DFT results

## GaSb doped to 10^20.52 cm⁻³ with zinc, grown at 700 °C in 10^−3 bar of hydrogen with the anion chemical potential a fraction 0.6 of the way from the anion-poor to the anion-rich limit, and subsequently annealed at 350 °C
VASP (PBEsol with hybrid band edges) results
remark: in holes, at the solubility limit
log₁₀ of the upper limit on doping in cm⁻³: 20.36

## ordered SnBi₂Te₀.₅Se₀.₅ [No. 160]
r2SCAN+rVV10 results
mean atomic volume: 32.7 Å3/atom

## Pd₂BaSi [No. 59]
r2SCAN results
density of states at the Fermi level: 0.366 per eV per atom

## ZrSrF₆ [No. 67]
r2SCAN results
calculated band gap Eg: 7.19 eV

## ULaTe₂ [No. 123]
r2SCAN results
mass density: 7.99 g/cm^3
E_coh per atom: 4.86 eV/atom
density of states at the Fermi level: 0.685 per eV per atom

## LaN [No. 152]
r2SCAN results
magnetization M: 0.00 μ_B/atom

## PtCaH₄ [No. 15]
r2SCAN results
mass density: 6.20 g/cm^3
decomposition energy (negative if stable): -14 meV/atom
E_coh per atom: 3.43 eV/atom

## ThAs₂(001) surface [No. 62]
r2SCAN+rVV10 results
γ_surf: 1.36 J m-2

## TlKCO₃ [No. 15]
r2SCAN results
magnetization M: 0.00 μ_B/atom

## GaCuSiSe₄ [No. 82]
r2SCAN+rVV10 results
E_form: -0.54 eV/atom

## NbN-gated GaN with a 14-monolayer nitride barrier (layer sequence 9×Al, 1×In, 4×Al) and In in channel monolayer 3 at strain ε = −2%
Our DFT code (LDA) results
remark: planes in order from the GaN
carrier density per unit area: 18.7 10¹²/cm²
minimum nitride-plane buckling: 0.57 angstrom
electron gas depth: 5.60 angstrom
energy difference between subbands: 1.06 eV

## ordered Cs₀.₅Na₀.₅Pd₂P₂(100) surface [No. 38]
r2SCAN results
E_vac − EF: 0.64 eV

## delafossite ScCuO₂(01-12) surface [No. 166]
the study of adsorption in HSE06 (starting from r2SCAN's structures) results
HSE06 adsorption energy of CO: -0.27 eV

## HfN on 2.5 nm HfO2 and 0.5 nm SiO2, oxygen plane with 3 C, contact plane with 2 Ta and 2 W, second plane with 1 C
drift-diffusion with the PBEsol/HSE06 barrier results
gate voltage at threshold: 0.404 V
channel carrier density ns: 4.54 10¹²/cm²

## rhombohedral YOF
r2SCAN results
mass density: 5.23 g/cm^3
decomposition energy (negative if stable): -28 meV/atom
E_coh per atom: 6.82 eV/atom
observed: density = 5.23 g/cm³ (rhombohedral, powder, X-ray density, X-ray diffraction)

## HgKSbS₃ [No. 14]
r2SCAN+rVV10 results
magnetization M: 0.00 μ_B/atom